rhombohedral Zr<sub>2</sub>AsTe in R3m | r²SCAN | modulus of elasticity in shear 54 GPa | Young's modulus 138 GPa
orthorhombic SnK<sub>2</sub>Sb in Pbcm | r²SCAN | √⟨v_F²⟩ 6.39 10⁵ m/s
cubic TiLa<sub>3</sub>O in Pm-3m, (111) face | PBEsol | surface energy 1.07 J/m²
monoclinic Sr<sub>3</sub>Na<sub>2</sub>I<sub>8</sub> in C2/m | r²SCAN | modulus of elasticity in shear 4 GPa | Young's modulus 10 GPa
monoclinic Bi<sub>4</sub>O<sub>4</sub>Se<sub>3</sub> in Cm | r²SCAN+rVV10 | ρ 8.81 g/cc | energy above the convex hull of competing phases 55 meV per atom | cohesion energy 3.66 eV/atom
stannite-type ZnCu<sub>2</sub>SiTe<sub>4</sub> | strained cells' levels (r²SCAN, without spin-orbit coupling) | deformation potential constant for holes 2.2 eV
In2Te2Se in Cc | ensemble Monte Carlo (on r²SCAN's valleys corrected by HSE06) | average electron transit velocity for the first 50 nm traveled in a 100 kV/cm field 1.82 10⁷ cm/s | electron v<sub>d</sub> (100 kV/cm) 0.52 10⁷ cm/s
SmNiSi3 in Cmmm | r²SCAN | plasma frequency anisotropy ω<sub>p</sub>,mid/ω<sub>p</sub>,max along the principal axes 0.92 | solar absorptance of a flat surface 48 % | visible light transmittance of a film 200 nm thick 0.00 % | plasmonic quality factor −ε<sub>1</sub>/ε<sub>2</sub> at 555 nm 0.00 | reflectivity at 555 nm 51 % | ΔR between polarizations at 555 nm 9 points
hexagonal Ba<sub>3</sub>Te<sub>2</sub>O<sub>9</sub> in P6<sub>3</sub>/mmc | r²SCAN+rVV10 | net magnetic moment μ 0.00 μB/atom
monoclinic HfAgRbTe<sub>3</sub> in P2<sub>1</sub>/m | r²SCANh | calculated min. direct gap 0.97 eV | calculated band gap including spin-orbit coupling 0.80 eV | ρ 6.34 g/cc | energy above the convex hull of competing phases -7 meV per atom
monoclinic K<sub>3</sub>BAs<sub>2</sub> in C2/c, (010) face | r²SCAN | surface energy 0.24 J/m²
trigonal NbAl<sub>3</sub>Ca<sub>3</sub>Si<sub>2</sub>O<sub>14</sub> in P321 | DD-r²SCANH with spin-orbit coupling | E<sub>g</sub>^dir − E<sub>g</sub> (DD-r2SCANH) 0.10 eV
trigonal Ta<sub>3</sub>C<sub>2</sub> in P-3m1, (01-17) face | r²SCAN | work function 4.00 eV
cubic samarium stannate (Sm<sub>2</sub>Sn<sub>2</sub>O<sub>7</sub>) in Fd-3m | r²SCAN | modulus of elasticity in shear 98 GPa | Young's modulus 250 GPa
orthorhombic CrV<sub>5</sub> in Cmmm | r²SCAN | modulus of elasticity in shear 35 GPa | Young's modulus 97 GPa
Cs2Ag2ZrSe4 in P42/mcm | r²SCAN+rVV10 | net magnetic moment μ 0.00 μB/atom